Computed values

a free-standing (001) film of 6 cation layers cut from polar orthorhombic (Pca21) Hf0.5Zr0.5O2 (polar axis c, Hf and Zr in alternate planes, 1×2 cell, with 1 × (OH⁻ added on the positive face and H⁺ added on the negative face) per 53 Å² cell) was studied in r2SCAN+rVV10 (remark: not checked against measurements), where its mean bond distance from O to its 2 nearest-neighbor cations at the surface the polarization points away from equals 1.98 Å, its average Bader charge of O bonded to 2 cations at the negative polar face equals -1.24 e, its mean bond distance from O to its 3 nearest-neighbor cations at the surface the polarization points away from equals 2.13 Å, its average Bader charge of O bonded to 3 cations at the negative polar face equals -1.34 e, its mean bond distance from O to its 4 nearest-neighbor cations at the surface the polarization points away from equals 2.24 Å and its average Bader charge of O bonded to 4 cations at the negative polar face equals -1.37 e.

Within r2SCAN+rVV10, a free-standing (001) film of 4 cation layers cut from tetragonal (P42/nmc) HfO2 (indexed on a 3.6 × 3.6 × 5.2 Å cell, in-plane lattice relaxed, with areas as cut, bare) (remark: not checked against measurements; the film left that phase as it relaxed, and what it became depends on the search) is found to have an average metal–oxygen bond distance for surface O bonded to 2 cations of 1.97 Å, an average Bader charge of surface O_2c of -1.23 e, an average metal–oxygen bond distance for surface O bonded to 4 cations of 2.20 Å and an average Bader charge of surface O_4c of -1.36 e.